crystal & space group & case & experimental value & functional & remark & result \\
\hline
B$_{2}$GeMnO$_{6}$ & R-3, No. 148 & AFM, alternating (10-11) planes & - & r2SCAN & - & mass per unit volume 4.444 g cm⁻³; mean NN distance 1.511 Å \\
NiSe$_{4}$W & P2/c, No. 13 & -1.5% uniaxial deformation along [100] & - & r2SCAN & - & a-axis length 5.350 Å; b-axis lattice constant 7.007 Å; cell length c 6.145 Å; mass per unit volume 8.053 g cm⁻³; mean NN distance 2.425 Å; distance from nickel to the closest atom in its first coordination shell 2.406 Å \\
B$_{2}$Ni$_{3}$Y & P6/mmm, No. 191 & - & - & r2SCAN & - & V/N 11.0 Å³/atom \\
tin telluride & P6$_{3}$/mmc, No. 194 & using the PbTe cell parameters & unstrained SnTe (rock salt): band gap 0.18 eV (300 K, direct) & HSE06 & - & calculated electronic band gap 0.00 eV \\
Al$_{2}$S$_{3}$Te$_{2}$ & C2/m, No. 12 & - & - & optB86b-vdW & doubtful & harmonic mean of the directional hole effective masses 0.217 m₀ \\
C$_{14}$H$_{12}$N$_{2}$S$_{4}$ & P-1, No. 2 & at a pressure of 4 GPa & - & HISS & - & calculated electronic band gap 1.94 eV \\
Ca$_{5}$P$_{8}$ & C2/m, No. 12 & - & - & HSE06 & - & distance from phosphorus to the closest atom in its first coordination shell 2.145 Å; d$_{max}$ from P to its first coordination shell 2.294 Å \\
Ag$_{2}$NbO$_{4}$Tl & I-42m, No. 121 & - & - & PBEsol & - & V/N 16.2 Å³/atom \\
AsGa$_{5}$N$_{3}$P & R3m, No. 160 & - & - & HSE06 & doubtful & density of states within about 0.2 eV of the Fermi energy 0.045 states/eV per atom \\
AuCa$_{2}$Co$_{3}$ & R-3m, No. 166 & - & - & LDA & - & V/N 15.4 Å³/atom \\
Ta2Ga2O2BrCl7 & P1 & - & - & rev-vdW-DF2 & - & ΔH$_{f}$ -1.63 eV atom⁻¹ \\
CaPtGa6 & P4/mmm & +0.5% biaxial strain in the (001) plane & - & r2SCAN & - & a-axis length 4.316 Å; cell length c 8.124 Å; mass per unit volume 7.171 g cm⁻³; mean NN distance 2.624 Å; distance from calcium to the closest atom in its first coordination shell 3.284 Å; d$_{max}$ from Ca to its first coordination shell 3.427 Å \\
AgCl$_{2}$F$_{4}$FrSn & C2, No. 5 & +1.6% biaxial strain parallel to (001), zero out-of-plane strain & - & HSE06 & - & mean NN distance 2.281 Å; distance from chlorine to the closest atom in its first coordination shell 2.451 Å; d$_{max}$ from Cl to its first coordination shell 2.651 Å \\
Li$_{2}$MgS$_{3}$SeZr & Pm, No. 6 & - & - & PBEsol & - & shear sound speed (polycrystalline) 3.148 km/s; elastic-constant Debye temperature T$_{D}$ 396.4 K \\
AgAlPtRh & F-43m, No. 216 & at a pressure of 10 GPa & - & HSE06 & - & calculated electronic band gap 0.00 eV \\
Ni$_{4}$Ta$_{3}$ & I4/mmm, No. 139 & +1.6% (110) biaxial strain & - & PBEsol & - & calculated electronic band gap 0.00 eV \\